Task: estimate the r2SCANh result for Na₃BiS₄ (I4̄3m).
Answer: calculated smallest direct gap 1.819 eV